Computed values

DD-RSH-CAM predicts that the point defect Ca_Ga in cubic Al₃GaP₄ in P4̄3m, no. 215 (alloy with an ordered atomic arrangement) has a distance from the Ca atom to its nearest neighbour, P (charge +1) of 2.70 Å, a displacement of the Ca atom from the lattice site (charge +1) of 0.31 Å, a distance from the Ca atom to its nearest neighbour, P (charge 0) of 2.67 Å, a displacement of the Ca atom from the lattice site (charge 0) of 0.27 Å, a distance from the Ca atom to its nearest neighbour, P (charge -1) of 2.67 Å and a displacement of the Ca atom from the lattice site (charge -1) of 0.03 Å. DFT (r2SCAN) predicts that the point defect Ca_Ga in zinc-blende gallium(III) phosphide in F4̄3m, no. 216 (remark: this charge state isn't settled) has a distance from the Ca atom to its nearest neighbour, P (charge +1) of 2.67 Å and a displacement of the Ca atom from the lattice site (charge +1) of 0.98 Å. DFT (r2SCAN) predicts that Ca on Ga's site in Ga3AlP4 in P-43m (an ordered alloy) has a distance from the Ca atom to its nearest neighbour, P (charge 0) of 2.68 Å, a displacement of the Ca atom from the lattice site (charge 0) of 0.33 Å, a distance from the Ca atom to its nearest neighbour, P (charge -1) of 2.67 Å and a displacement of the Ca atom from the lattice site (charge -1) of 0.05 Å.